DFT results

formula, space group, system, lab value, functional, result
Sn2Bi2SeTe4, Cm, -, -, PBEsol, formation energy -0.22 eV per atom
2H-SiC, P63mc, started as wurtzite, "SiC (3C, F-43m): smallest direct gap = 6.0 eV (298 K)", GFN1-xTB (tight binding), calculated smallest direct gap 4.218 eV